First-principles data

According to PBEsol on rescaled r2SCAN geometries, the O-O pair (interstitial O) in Cu [Fm-3m] (108-site supercell) (remark: not checked against measurements; only an order of magnitude, with no vibrational entropy) has a common logarithm of the equilibrium pair formation constant at 100 °C (pairs over the product of unbound solutes, each normalised per host atom, at infinite dilution) of 5.0 and a common logarithm of the equilibrium pair formation constant at 400 °C (pairs over the product of unbound solutes, each normalised per host atom, at infinite dilution) of 3.1.

At the RPBE on rescaled r2SCAN geometries level, interstitial C paired with interstitial H in CuAl2 [I4/mcm, No. 140] (θ phase, 96-atom host supercell) (remark: not checked against measurements; only an order of magnitude, with no vibrational entropy) shows a common logarithm of the equilibrium pair formation constant at 100 °C (pairs over the product of unbound solutes, each normalised per host atom, at infinite dilution) of 2.2 and a common logarithm of the equilibrium pair formation constant at 400 °C (pairs over the product of unbound solutes, each normalised per host atom, at infinite dilution) of 1.8.

According to RPBE on rescaled r2SCAN geometries, interstitial B paired with Ti substituting for Al in Al [Fm-3m, No. 225] (supercell, N_sites = 108) (remark: not checked against measurements; takes r2SCAN's k-mesh correction, which is too large for this functional; the interaction reaches far, so further shells and periodic images may matter; only an order of magnitude, with no vibrational entropy) has a common logarithm of the equilibrium pair formation constant at 100 °C (pairs over the product of unbound solutes, each normalised per host atom, at infinite dilution) of 3.9 and a common logarithm of the equilibrium pair formation constant at 400 °C (pairs over the product of unbound solutes, each normalised per host atom, at infinite dilution) of 2.6.

According to RPBE on rescaled r2SCAN geometries, the Ti_Al–C_Ni pair with C off-center in NiAl [Pm-3m, No. 221] (CsCl-type structure, 108-site supercell) (remark: not checked against measurements; the lone C has another site of nearly the same energy; may include binding to the vacancy beside C; only an order of magnitude, with no vibrational entropy) has a common logarithm of the equilibrium pair formation constant at 100 °C (pairs over the product of unbound solutes, each normalised per host atom, at infinite dilution) of 12.1 and a common logarithm of the equilibrium pair formation constant at 400 °C (pairs over the product of unbound solutes, each normalised per host atom, at infinite dilution) of 7.1.